DFT results

| Formula | Symmetry | Case | Method | Remark | Result | expt. |
|---|---|---|---|---|---|---|
| Al₄GaN₅ | No. 71 | - | HISS | - | theoretical band gap 5.3 eV | - |
| Ca3AgMg2 | P4/mmm | - | MACE-MPA-0 (machine-learned potential) | - | Voigt–Reuss–Hill shear modulus 14.95 GPa; Hill Young's modulus E_H 37.64 GPa; C11 39.72 GPa; C12 17.80 GPa; C13 21.55 GPa; C33 33.27 GPa | - |
| Ta₃W₂Cu | No. 123 | - | DFT-PBEsol | - | V/N 16 A^3/atom | - |
| Ta₂Nb₂AsN₃ | No. 25 | +0.8% biaxial strain in the (001) plane | MACE-MPA-0 (machine-learned potential) | doubtful: it relaxed to a cell whose proportions differ from the given one's by over 8% | lowest zone-center optical phonon frequency (negative if imaginary) 58.53 cm^-1 | - |
| RbLiBr2 | Immm | - | vdW-DF2 | - | lowest zone-center optical phonon frequency (negative if imaginary) 28.56 cm^-1 | - |
| AlGa₂PAs₂ | No. 119 | +1% uniaxial strain along [100] | DFT-PBEsol | doubtful | average high-frequency dielectric constant 11.26; zero-frequency electronic refractive index (directional average) 3.355 | - |
| zinc-blende BeSe | F-43m | - | DFT-PBEsol | - | bulk modulus 80 GPa | bulk modulus 92 GPa (zincblende) |
| FeNi₄ | No. 71 | +3% biaxial strain in the (100) plane, other dimensions held | DFT-PBEsol | - | lowest zone-center optical phonon frequency (negative if imaginary) 110.9 cm^-1 | - |
| Hf4AuGaN2 | P-6m2 | - | OFR2 | - | average DOS within approximately ±0.2 eV of the Fermi level 0.337 states/eV per atom | - |
| Al₆PAs₅ | No. 115 | - | GFN1-xTB (tight binding) | - | Voigt–Reuss–Hill shear modulus 29.29 GPa; Hill Young's modulus E_H 76.82 GPa; C11 114.6 GPa; C12 33.65 GPa; C13 55.32 GPa; C33 92.68 GPa | - |
| Sn₃ZnO₄ | No. 38 | -3% biaxial strain in the (001) plane, other dimensions held | r2SCAN+D3(BJ) | without LO-TO splitting | highest Γ-point phonon frequency 583 cm^-1 | - |
| CdCN₂ (cadmium cyanamide) | No. 122 | - | HISS | - | theoretical band gap 4.5 eV | - |
| Sn₄Ge₇Si | No. 156 | -3% biaxial strain in the (0001) plane | DFT-r2SCAN | - | lowest zone-center optical phonon frequency (negative if imaginary) 26.31 cm^-1 | - |
| RbAuS₂ | No. 127 | - | DFT-PBEsol | doubtful | harmonic mean of the directional hole effective masses 7.373 mₑ | - |
| MgCdHg2S4 | Pm | - | HSEsol | - | harmonic mean of the directional hole effective masses 0.410 mₑ; enthalpy of mixing ΔH_mix from the Pmc21 end members MgHgS₂ and CdHgS₂ 1.900 meV/atom | - |
| Ba₅CaGa₂O₂ | No. 139 | - | SevenNet-l3i5 (machine-learned potential) | doubtful: the cell and its end members may not have kept one structure | enthalpy of mixing ΔH_mix from the Pm3̄m end members Ca₃GaO and Ba₃GaO 17.83 meV/atom | - |